Simulation summary

| compound | system | functional | remark | initial-state Ga 1s core-level binding energy shift relative to the Ga average in the defect-free film [eV] | ΔE$_{B}$(Ga 1s, initial state) with respect to the same site in the defect-free cell [eV] |
|---|---|---|---|---|---|
| amorphous InGaZnO4 (cooled at 3 K/ps) | Ga atom (bonded to 5 O; to 6 O without the defect; 2.27 Å from the defect) at an O vacancy (charge +2; the missing O was bonded to 2 In and 2 Ga; nearest metals Ga at 2.0 Å, Ga at 2.3 Å, In at 2.5 Å, In at 2.5 Å and Ga at 3.0 Å) | r2SCAN meta-GGA | not checked against measurements; a learned potential made the glass; without the cell's charged background, about 0.2 eV higher per unit of positive charge; with the core hole its sign may differ | 0.52 | 0.30 |
| amorphous gallium zinc oxide with an atomic Ga:Zn ratio of 5:1 | Ga atom (bonded to 5 O; to 4 O without the defect; 2.41 Å from the defect) at interstitial H (charge -1; as a hydroxyl; nearest metals Ga at 2.3 Å, Ga at 2.4 Å, Ga at 2.4 Å, Ga at 2.9 Å and Ga at 3.0 Å) | r2SCAN meta-GGA | not checked against measurements; a learned potential made the glass; metals trap two of the electrons, and in HSE06 such forms are almost never as stable as charge +1; without the cell's charged background, about 0.2 eV higher per unit of positive charge; with the core hole its sign may differ | -0.29 | -0.11 |
| amorphous-phase Ga$_{2}$O$_{3}$ | Ga atom (bonded to 4 O; 3.09 Å from the defect) at interstitial H (charge +1; as a hydroxyl; nearest metals Ga at 2.4 Å, Ga at 2.5 Å, Ga at 2.7 Å, Ga at 3.1 Å and Ga at 3.3 Å) | r2SCAN meta-GGA | not checked against measurements; a learned potential made the glass; includes a lasting rearrangement of the glass; without the cell's charged background, about 0.2 eV higher per unit of positive charge; with the core hole its sign may differ | 0.09 | -0.08 |
| amorphous In-Ga-Zn oxide (In:Ga:Zn = 2:2:1) | Ga atom (bonded to 5 O; to 4 O without the defect; 2.58 Å from the defect) at interstitial H (charge -1; as a hydroxyl; nearest metals Ga at 2.4 Å, Zn at 2.4 Å, Ga at 2.6 Å, In at 2.8 Å and Zn at 2.9 Å) | r2SCAN meta-GGA | not checked against measurements; a learned potential made the glass; it may ionize in a larger cell; metals trap two of the electrons, and in HSE06 such forms are almost never as stable as charge +1; without the cell's charged background, about 0.2 eV higher per unit of positive charge; with the core hole its sign may differ | 0.13 | 0.33 |
| amorphous indium gallium oxide with an atomic In:Ga ratio of 1:1 | Ga atom (bonded to 5 O; 3.54 Å from the defect) at an O vacancy (charge 0; the missing O was bonded to 2 In and 1 Ga; nearest metals In at 1.8 Å, In at 2.3 Å, Ga at 3.0 Å, Ga at 3.1 Å and Ga at 3.3 Å) | r2SCAN meta-GGA | not checked against measurements; a learned potential made the glass; with the core hole its sign may differ | -0.41 | 0.06 |
| amorphous gallium zinc oxide with an atomic Ga:Zn ratio of 1:1 | Ga atom (bonded to 4 O; to 5 O without the defect; 3.98 Å from the defect) at interstitial H (charge -1; as H on metal; nearest metals Zn at 1.7 Å, Zn at 1.9 Å, Zn at 2.3 Å, Zn at 2.8 Å and Zn at 3.0 Å) | r2SCAN meta-GGA | not checked against measurements; a learned potential made the glass; usually not the lowest form at this charge; includes a lasting rearrangement of the glass; without the cell's charged background, about 0.2 eV higher per unit of positive charge; with the core hole its sign may differ | 0.15 | 0.05 |
| amorphous In-Ga-Zn oxide (In:Ga:Zn = 1:2:1) | Ga atom (bonded to 4 O; 3.96 Å from the defect) at an O vacancy (charge 0; the missing O was bonded to 1 In, 1 Ga and 1 Zn; nearest metals Ga at 1.6 Å, Zn at 1.8 Å, In at 2.0 Å, Zn at 3.4 Å and Ga at 3.5 Å) | r2SCAN meta-GGA | not checked against measurements; a learned potential made the glass; with the core hole its sign may differ | -0.14 | -0.03 |